Simulation summary

Task: estimate the GFN1-xTB (tight binding) result for Al2As3Ga [No. 157].
Answer: shear modulus (Hill average) 29.13 GPa, Young's modulus (Hill average) 75.82 GPa, elastic constant C11 105.8 GPa, elastic constant C12 48.43 GPa, elastic constant C13 33.78 GPa and elastic constant C33 128.6 GPa

Task: estimate the PET-OMat-S (machine-learned potential) result for S2SnSr [No. 6].
Answer: shear modulus (Hill average) 19.18 GPa, Young's modulus (Hill average) 49.19 GPa, Poisson's ratio (Hill average) 0.282, longitudinal speed of sound in a polycrystal 3.918 km/s, transverse speed of sound in a polycrystal 2.158 km/s and elastic Debye temperature 237.9 K

Task: estimate the PET-MAD-S 1.6 (machine-learned potential) result for RbSbSn [No. 160].
Answer: shear modulus (Hill average) 16.25 GPa, Young's modulus (Hill average) 39.66 GPa, elastic constant C11 44.46 GPa, elastic constant C12 11.46 GPa, elastic constant C13 13.96 GPa and elastic constant C33 45.15 GPa

Task: estimate the PET-OMat-S (machine-learned potential) result for ScMoN3 [Ama2].
Answer: shear modulus (Hill average) 54.98 GPa, Young's modulus (Hill average) 145.1 GPa, Poisson's ratio (Hill average) 0.320, longitudinal speed of sound in a polycrystal 6.739 km/s, transverse speed of sound in a polycrystal 3.467 km/s and elastic Debye temperature 488.1 K